V2Ga (space group Cmcm) was studied in DFT (r2SCAN), where its mean Bader charge (V) equals 0.41 e and its mean Bader charge (Ga) equals -0.82 e. MnVSe4 (space group P2/m, #10) was studied in r2SCAN+rVV10, where its mean Bader charge (Mn) equals 1.12 e, its mean Bader charge (V) equals 1.41 e and its mean Bader charge (Se) equals -0.63 e. Within DFT (r2SCAN), Ba4YbRu3O12 (space group Cm, #8) is found to have a mean Bader charge (Ba) of 1.62 e, a mean Bader charge (Yb) of 2.09 e, a mean Bader charge (Ru) of 1.84 e and a mean Bader charge (O) of -1.18 e. Within DFT (r2SCAN), UCr2Al20 (space group Fd-3m, #227) is found to have a mean Bader charge (U) of 0.88 e, a mean Bader charge (Cr) of -1.63 e and a mean Bader charge (Al) of 0.12 e. La4BBrCl4 (space group C2/m, #12) was studied in r2SCAN+rVV10, where its mean Bader charge (La) equals 1.55 e, its mean Bader charge (B) equals -2.18 e, its mean Bader charge (Br) equals -0.80 e and its mean Bader charge (Cl) equals -0.80 e. Within DFT (r2SCAN), BaScMgSn2 (space group I-4m2, #119) is found to have a mean Bader charge (Ba) of 1.25 e, a mean Bader charge (Sc) of 1.40 e, a mean Bader charge (Mg) of 1.42 e and a mean Bader charge (Sn) of -2.03 e. Ca2Ni3Al9 (space group C2/c) was studied in DFT (r2SCAN), where its mean Bader charge (Ca) equals 1.22 e, its mean Bader charge (Ni) equals -3.07 e and its mean Bader charge (Al) equals 0.75 e. Within DFT (r2SCAN), K7BaLu2B15O30 (space group R32, #155) is found to have a mean Bader charge (K) of 0.88 e, a mean Bader charge (Ba) of 1.66 e, a mean Bader charge (Lu) of 2.30 e, a mean Bader charge (B) of 2.41 e and a mean Bader charge (O) of -1.62 e.